DFT results

Q: What does B3LYP-D4/C-PCM give for the aqueous cleavage of the Si-O bond of Si(OH)3-OSi(OH)3 (a cluster model of SiO2) by F⁻ with NH4⁺ (3 further explicit waters, etchant at 1 mol/L, its parts already together, associative path) (remark: this method missed its lab check)?
A: The Gibbs energy rise at 25 °C (between the two points that set ωB97M-V's barrier) is 49.0 kJ/mol.

Q: What does rev-vdW-DF2//r2SCAN+rVV10 give for the reaction [C4H7O]* + MoCl5 → Cl* + [C4H7O]MoCl4* at a full inhibitor layer of butanal (bound by butanal → C4H7O* + ½ H2; 5.6 per nm²) on bare TiN(100) (1.78 nm² cell) (remark: not checked against measurements; the top may be a constrained point on the way into the layer)?
A: The transition-state energy (relative to the separated reactants) is 0.57 eV.

Task: estimate the ωB97M-V//ωB97X-D3(BJ) result for the gas-phase dissociation Mo(NtBu)2F2⁺ → Mo(NtBu)2F + F⁺ (remark: not checked against measurements).
Answer: dissociation energy at 0 K 14.56 eV

Q: What does scalar-relativistic r2SCAN give for the Te–Ta pair (neutral atoms, isolated) (lowest electronic state found, spin-unrestricted)?
A: The expectation value of S² (1.5 Å apart) is 3.77, the expectation value of S² (1.6 Å apart) is 3.77, the expectation value of S² (1.8 Å apart) is 1.42, the expectation value of S² (2 Å apart) is 1.39 and the expectation value of S² (2.2 Å apart) is 1.42.